First-principles data

In-Ga-Zn oxide (amorphous, 10:1:1 metal atomic ratio), In atom (bonded to 5 O; 3.42 Å from the defect) at interstitial H (charge -1; as a hydroxyl; nearest metals Zn at 2.5 Å, In at 2.6 Å, In at 2.7 Å, In at 3.4 Å and In at 3.6 Å)
functional: LAK on r2SCAN geometries
remark: such values missed their lab check, which had only other elements; a learned potential made the glass; it may ionize in a larger cell; metals trap two of the electrons, and in HSE06 such forms are almost never as stable as charge +1; includes a lasting rearrangement of the glass; the sign means little, as η is near 1
¹¹⁵In NMR quadrupolar coupling parameter C_Q: 257 MHz

amorphous In-Ga-Zn oxide (In:Ga:Zn = 3:1:1), In atom (bonded to 5 O; to 6 O without the defect; 2.39 Å from the defect) at an O vacancy (charge 0; the missing O was bonded to 3 In and 1 Ga; nearest metals Ga at 1.6 Å, In at 1.8 Å, In at 2.4 Å, In at 2.7 Å and In at 3.4 Å)
functional: LAK on r2SCAN geometries
remark: such values missed their lab check, which had only other elements; a learned potential made the glass
¹¹⁵In NMR quadrupolar coupling parameter C_Q: -129 MHz